r2SCAN+rVV10 gives tetragonal (P42/nmc) ZrO2 with Ce on 12.5% of the cation sites (clamped to the polar phase's (001) plane at +2% biaxial strain, in its own lowest orientation, one quasi-random Zr28Ce4O64 cell) (remark: the tetragonal cell is distorted, and is tetragonal only on average) a σ∥ (mean in-plane stress, tensile positive) of 1.4 GPa.